DFT results

rutile-type PdF2 (space group P42/mnm) was studied in r2SCAN, where its theoretical direct band gap equals 1.45 eV.